Simulation summary

Ga2Al2TeSeS2 (Pm) by r2SCAN+D3(BJ) -> enthalpy of mixing ΔH_mix from the P3m1 end members GaAlTeS and GaAlSeS 1.894 meV/atom